crystal, space group, case, method, remark, (4+/2+) transition level above the valence band [eV], (4+/2+) transition level below the conduction band [eV]
Pb2ZrTiO6, R3m, "Pt on Pb's site, on the 3a site with 9 O neighbours at a mean 2.77 Å", hybrid DFT (HSE06), "spin-orbit coupling matters here, and is left out; less sure for a partly filled d or f shell; a charge may not be stable; the host's gap is unsure", 0.18, 3.74